DFT results

When Sr₄SeO₃ (Pm3̄m) is calculated with GGA-PBEsol, the electron effective mass m* is 0.45 m_e.
When AlBAs₂ (P4̄m2) is calculated with PBE+D3(BJ), the electron effective mass m* is 0.22 m_e.